DFT-HSE06 gives InAl2B2N5 [Imm2] (-1.5% uniaxial strain along [001]) a calculated smallest direct gap of 3.559 eV, an energy difference ΔE with respect to the unstrained lattice of 2.294 meV per atom and an axial stress under uniaxial loading (tensile positive) of -5.293 GPa.
DFT-HSE06 predicts that CaZnBr2 [R-3m] (remark: doubtful) has a conduction-band effective mass of 0.45 m_0.
DFT (LDA) gives CrB-type niobium monoboride a ΔH<sub>f</sub> of -0.8 eV per atom.
DFT-PBEsol predicts that tetragonal Mg<sub>2</sub>CdZnS<sub>4</sub> [P-4m2] (remark: without LO-TO splitting) has an ω<sub>max</sub>(Γ) of 400 cm⁻¹.
HSE06+D3 predicts that trigonal InGa<sub>3</sub>Te<sub>3</sub>Se [P3m1] (+0.75% biaxial strain in the (0001) plane) has a calculated VBM–CBM gap of 1.1 eV.
DD-r2SCANH predicts that rhombohedral KB<sub>2</sub>AsO<sub>6</sub> [R-3] has a calculated smallest direct gap of 8.202 eV.
DFT-r2SCAN predicts that monoclinic MgCu<sub>2</sub>SiSeTe<sub>3</sub> [Cm] (+2.25% biaxial strain in the (001) plane) has an energy difference ΔE with respect to the unstrained lattice of 5.316 meV per atom and a half-trace of the in-plane stress tensor (compression negative) of 1.415 GPa.
r2SCAN+SOC gives orthorhombic K<sub>2</sub>AuBr<sub>2</sub>Cl<sub>2</sub> [Cmmm] an average volume per atom of 32 Å^3/atom.
DFT-r2SCAN predicts that tetragonal LiNiBr<sub>4</sub> [I-4] has a net magnetization of 0.0 μB/atom.
rev-vdW-DF2 gives orthorhombic NbRu<sub>7</sub> [Cmm2] an electronic density of states near the Fermi level (within about 0.2 eV) of 0.894 states/eV per atom.
DFT (LDA) gives cubic calcium chloride [Fm-3m] a ΔH<sub>f</sub> of -2.6 eV per atom. Experiment gives CaCl2 (CaCl2 type, Pnnm) a formation enthalpy of -796 kJ/mol.
RS-DDH gives Zn3In2O6 [R3m] a calculated VBM–CBM gap of 2.7 eV. In experiments on Zn3In2O6 (lamellar, wurtzite-type ZnO slabs interspersed with InO3 lamella, R-3m), the band gap is 2.6 eV.